DFT results

ordered WSe1.75Te0.25 [Pm] was studied in rev-vdW-DF2, where its calculated smallest direct gap equals 1.125 eV.
Within rVV10, AsGaInN [R3m] (P = 3 GPa) is found to have a density of states within about 0.2 eV of the Fermi level of 0.245 states/eV per atom.